DFT results

The reaction HfCl4 → HfCl3* + Cl* at a full inhibitor layer of pyridine (bound by pyridine → C5H4N* + ½ H2; 4.5 per nm²) on bare TiN(100) (1.78 nm² cell, gas at 10 Pa) was studied in transition-state theory on r2SCAN+rVV10 (remark: not checked against measurements; from a constrained structure, not a true saddle; other bonds change too; the inhibitors move aside, over an unknown barrier; the product can fall back, so it assumes a further step that takes 1 s; the top may be a constrained point on the way into the layer; the top may be too high; with estimated vibrations), where its log10 of the net turnover frequency in s⁻¹ at 150 °C, neglecting competing reactions equals -14.1. The reaction [C8H17S]* + Hf(NMe2)4 → NMe2* + [C8H17S]Hf(NMe2)3 (Hf(NMe2)4 = tetrakis(dimethylamido)hafnium) at a full inhibitor layer of 1-octanethiol (bound by OctSH → C8H17S* + ½ H2; 6.1 per nm²) on bare W(110) slab (10 Pa gas pressure, 1.48 nm² cell) was studied in transition-state theory on r2SCAN+rVV10 (remark: not checked against measurements; an inhibitor lifts off the surface, over an unknown barrier; from a constrained structure, not a true saddle; the final products' energy is unknown; with estimated vibrations), where its log10 of the net turnover frequency in s⁻¹ at 150 °C, neglecting competing reactions equals -124.1, its log10 of the net turnover frequency in s⁻¹ at 250 °C, neglecting competing reactions equals -101.7 and its log10 of the net turnover frequency in s⁻¹ at 350 °C, neglecting competing reactions equals -86.4. The reaction Ge2H6 → GeH3* + GeH3* on a-HfO2 with an OH site density of 6.7 sites/nm² (10 Pa gas pressure, 1.19 nm² cell) was studied in transition-state theory on rev-vdW-DF2//r2SCAN+rVV10 (remark: this method missed its lab check on sticking probabilities; a lower path may exist; one patch of a glass that a learned potential made; the product can fall back, so it assumes a further step that takes 1 s; with estimated vibrations), where its log10 of the net turnover frequency in s⁻¹ at 150 °C, neglecting competing reactions equals -15.1, its log10 of the net turnover frequency in s⁻¹ at 250 °C, neglecting competing reactions equals -14.7, its log10 of the net turnover frequency in s⁻¹ at 350 °C, neglecting competing reactions equals -14.5 and its log10 of the net turnover frequency in s⁻¹ at 450 °C, neglecting competing reactions equals -14.3. Within transition-state theory on ωB97M-V//r2SCAN+rVV10, the reaction C6H6O3P* + H* → C6H6 + HO3P* at a full inhibitor layer of phenylphosphonic acid (bound by PhPO3H2 + OH* → PC6H6O3* + H2O; 3.4 per nm²) on a-SiO2 with an OH site density of 4.1 sites/nm² (slab cell with a surface area of 1.45 nm²) (remark: r2SCAN+rVV10 missed its lab check on layers' densities and losses; one patch of a glass that a learned potential made; other bonds change too; the loss may only thin the layer; the slab has a lower form; with estimated vibrations) is found to have a log10 of the net turnover frequency in s⁻¹ at 150 °C, neglecting competing reactions of -27.5, a log10 of the net turnover frequency in s⁻¹ at 250 °C, neglecting competing reactions of -19.8, a log10 of the net turnover frequency in s⁻¹ at 350 °C, neglecting competing reactions of -14.5 and a log10 of the net turnover frequency in s⁻¹ at 450 °C, neglecting competing reactions of -10.7. Within transition-state theory on r2SCAN+rVV10, the reaction Mn(EtCp)2 → C14H17Mn* + H* (by C-H scission; Mn(EtCp)2 = bis(ethylcyclopentadienyl)manganese) on bare Ru(0001) slab (10 Pa gas pressure, 1.01 nm² cell) (remark: this method missed its lab check on sticking probabilities; crowded by its periodic images; other bonds change too; the adsorbed molecule has a nearly broken bond; the gas's spin state is unsure) is found to have a log10 of the net turnover frequency in s⁻¹ at 150 °C, neglecting competing reactions of 4.2, a log10 of the net turnover frequency in s⁻¹ at 250 °C, neglecting competing reactions of 4.2, a log10 of the net turnover frequency in s⁻¹ at 350 °C, neglecting competing reactions of 4.1 and a log10 of the net turnover frequency in s⁻¹ at 450 °C, neglecting competing reactions of 4.1. Within transition-state theory on rev-vdW-DF2//r2SCAN+rVV10, the reaction [C6H5N]H* + Hf(NMe2)4 → [C6H5N]Hf(NMe2)3* + HNMe2 (Hf(NMe2)4 = tetrakis(dimethylamido)hafnium) at a full inhibitor layer of aniline (bound by aniline → C6H6N* + ½ H2; 3.9 per nm²), less one molecule per cell, on bare Cu(100) (1.01 nm² cell, gas at 10 Pa) (remark: not checked against measurements; with estimated vibrations) is found to have a log10 of the net turnover frequency in s⁻¹ at 150 °C, neglecting competing reactions of -10.9, a log10 of the net turnover frequency in s⁻¹ at 250 °C, neglecting competing reactions of -9.9 and a log10 of the net turnover frequency in s⁻¹ at 350 °C, neglecting competing reactions of -9.1.